Task: estimate the r²SCAN result for GaAlPSb in Pmm2 (-2% (010) biaxial strain).
Answer: volume per atom 23.8 Å³/atom

Task: estimate the GGA-PBE result for Al3PAsSb in Imm2.
Answer: volume per atom 24.6 Å³/atom